crystal	space group	case	theory	theoretical bandgap energy [eV]
Ca6SO2Br6	No. 162	-	HSE06+D3(BJ)	4.52
Ba2SnTe3	No. 15	+1.5% biaxial strain in the (001) plane	B1WC	2.45